Computed values

Task: estimate the TASK result for calcite-type ZnCO₃ (-1% biaxial strain in the (11-20) plane).
Answer: computed band gap 5.23 eV

Task: estimate the HSE12s result for HfV₂N₃ (P-6m2).
Answer: volume 9.3 Å³/atom

Task: estimate the r2SCAN result for Ba₂WO₅ (Pnma).
Answer: longest distance from W to its first shell of neighbours 2.092 Å

Task: estimate the GFN1-xTB (tight binding) result for Ge₆SiC (P3m1) (+1.5% biaxial strain in the (0001) plane).
Answer: lowest optical phonon at the zone centre (negative if imaginary) 40.12 cm⁻¹

Q: What does HSE06 give for ZnAs (P-1) (remark: doubtful: it includes the strain energy of another functional's geometry)?
A: The energy of formation is -0.20 eV/atom.

Q: What does HSE06 give for ZrSiC2 (P3m1) (at 10 GPa)?
A: The computed smallest direct gap is 1.334 eV.

Task: estimate the r2SCAN result for GaAlPAs (R3m) (-3% uniaxial strain along [0001]) (remark: without LO-TO splitting).
Answer: top optical phonon 453 cm-1

Q: What does HSE06 give for CuIn₂AsS₂ (I-4m2)?
A: The computed smallest direct gap is 0.662 eV.